compound & space group & theory & enthalpy of mixing ΔH$_{mix}$ with respect to pure P63/mmc titanium and P63/mmc aluminum [meV/atom] \\
\hline
TiAl$_{5}$ & P$\bar{6}$2m, no. 189 & MACE-MPA-0 (machine-learned potential) & -141.1 \\